DFT results

Q: What does DFT (PBEsol) give for the (0 0 1) face of orthorhombic DyNiSi₂ in Cmcm (3.9 Å slab) (remark: not the ground state)?
A: The average nearest-neighbor distance is 2.439 Å, the film thickness t from the outermost nuclear positions is 1.968 Å and the minimum nearest-neighbour distance is 2.263 Å.

Q: What does DFT (r2SCAN) give for the (1 0 0) face of orthorhombic Hf₂MoZn₂ in Cmmm (3.6 Å slab)?
A: The average nearest-neighbor distance is 2.612 Å, the film thickness t from the outermost nuclear positions is 2.152 Å and the minimum nearest-neighbour distance is 2.559 Å.

Task: estimate the DFT (r2SCAN) result for the (101̄0) face of hexagonal MgSc₂N in P6₃/mmc (13.9 Å slab).
Answer: average nearest-neighbor distance 2.416 Å, film thickness t from the outermost nuclear positions 12.65 Å and minimum nearest-neighbour distance 2.110 Å

Task: estimate the DFT (r2SCAN) result for the (0 0 1) face of tetragonal Pt₂Cu in I4/mmm (16.7 Å slab).
Answer: average nearest-neighbor distance 2.630 Å, film thickness t from the outermost nuclear positions 14.77 Å and minimum nearest-neighbour distance 2.615 Å

Q: What does r2SCAN+D3(BJ) give for a two-dimensional (2D) nanosheet of monoclinic HfTiS₂Se₂ in Pm (1 ML)?
A: The average nearest-neighbor distance is 2.498 Å, the thickness between the outermost atoms is 2.993 Å, the lattice parameter along the a axis is 3.597 Å and the b lattice parameter is 6.220 Å.

Task: estimate the r2SCAN+rVV10 result for a two-dimensional (2D) nanosheet of monoclinic CdMn₂Br₆ in C2/m (2L).
Answer: average nearest-neighbor distance 2.699 Å, thickness between the outermost atoms 9.453 Å and mean interlayer d-spacing 6.311 Å

Q: What does DFT (r2SCAN) give for the (1 0 0) face of tetragonal Mg₂CdZn₂S₅ in I4̄m2 (3.9 Å slab)?
A: The average nearest-neighbor distance is 2.314 Å, the film thickness t from the outermost nuclear positions is 3.595 Å and the minimum nearest-neighbour distance is 2.238 Å.

Q: What does DFT (r2SCAN) give for the (0 0 1) face of tetragonal ThPt₂ in I4/mmm (21.5 Å slab)?
A: The average nearest-neighbor distance is 2.897 Å, the film thickness t from the outermost nuclear positions is 18.87 Å and the minimum nearest-neighbour distance is 2.853 Å.